[MACE-MPA-0 (machine-learned potential)] SrCo2NiF8 (strontium cobalt nickel fluoride) (space group P2/m) (remark: not the ground state; doubtful; without LO-TO splitting): top optical phonon = 455 cm-1